Simulation summary

GaLa2Ni4Si3 (space group P-4m2), neutral Ga antisite on the Ni site (Ga_Ni) (site 2 of 3), 30 atoms per supercell, pure elements as reference by SevenNet-l3i5 (machine-learned potential) → formation energy 0.26 eV